First-principles data

Hf<sub>3</sub>SiO<sub>8</sub> (I-42m, No. 121) | G0W0@r2SCAN | calculated E<sub>g</sub>,dir − E<sub>g</sub> (G0W0, no excitonic effects): 0.25 eV
Sr3Si4P6 (P21/m) | DD-r2SCANH with spin-orbit coupling | calculated band-gap energy: 1.36 eV
δ-TiN | DFT-r2SCAN | modulus of elasticity in shear: 203 GPa | Young modulus: 495 GPa [experiment: shear modulus = 173 GPa (Brillouin scattering), Young's modulus = 350 GPa]
Ba<sub>3</sub>Al<sub>3</sub>N<sub>5</sub> (P-1, No. 2) | r2SCAN+rVV10 | mean atomic volume: 16.1 Å³ per atom
GdAlO<sub>3</sub> perovskite | DFT-r2SCAN | volumetric mass density: 7.44 g/cm3 | signed distance to the hull of all other phases (positive above): -19 meV/atom | E<sub>coh</sub>: 6.81 eV per atom [experiment: density = 7.4 g/cm³ (perovskite, theoretical full density)]
SrCrF<sub>4</sub> (I4/mcm, No. 140) | r2SCAN+U | bulk modulus B: 72 GPa
Eu<sub>2</sub>OsH<sub>6</sub> (Fm-3m, No. 225) | DFT-r2SCAN | mean atomic volume: 11.7 Å³ per atom
Nb<sub>2</sub>Co (I4/mcm, No. 140), u: 6.7, double counting: fixed, bands: r2scan, kelvin: 600 | r2SCAN+DMFT at 600 K with U = 6.7 eV and a fixed double counting | DMFT magnetic-ion character of the band-edge states (lesser of the two edge values, 0 if there is no gap or a broad band defines it): 0.00 %
MgAgBi (F-43m, No. 216), (310) facet | r2SCAN+rVV10 | surface formation energy: 0.76 J/m²
Co21Ge2B6 (Fm-3m) | DFT-r2SCAN | maximum magnetic moment on an individual atom: 2.09 μ_B | saturation magnetization: 1.03 T | unsigned degree of spin polarisation at E<sub>F</sub>: 48 % | magnetic energy difference ΔE = E<sub>other</sub> − E<sub>FM</sub> (lowest-energy other order): 26 meV per magnetic atom [experiment: saturation moment per atom = 0.406 μB (Cr23C6 type)]
Lu<sub>3</sub>Co<sub>11</sub>B<sub>4</sub> (P6/mmm, No. 191) | DFT-r2SCAN | volumetric mass density: 9.78 g/cm3 | signed distance to the hull of all other phases (positive above): 31 meV/atom | E<sub>coh</sub>: 5.30 eV per atom | total density of states (TDOS) at E<sub>F</sub>: 0.61 per eV per atom
AgRhS<sub>2</sub> (P2<sub>1</sub>/m, No. 11), gap: HSE06, wavelength: 589, thickness: 500 | r2SCAN with independent particles and HSE06's gap | polarization-dependent absorption edge shift: 0.02 eV | absorption coefficient at 589 nm: 9.28 per μm | photovoltaic efficiency limit for an absorber thickness of 500 nm: 19.0 % | IPA optical dielectric constant: 10.51
La<sub>4</sub>Cu<sub>2</sub>O (I4/mmm, No. 139) | DFT-r2SCAN | modulus of elasticity in shear: 23 GPa | Young modulus: 60 GPa
NaCN<sub>2</sub>H (Pbcm, No. 57) | DFT-HSE06 | calculated direct band gap: 5.65 eV
Rb<sub>2</sub>NaTaSe<sub>4</sub> (Fddd, No. 70) | derived from G0W0@HSE06 | one-shot GW bandgap correction ΔE<sub>g</sub> on top of HSE06: 1.04 eV
KBaP (P-62m, No. 189) | DFT-r2SCAN | mean atomic volume: 32.9 Å³ per atom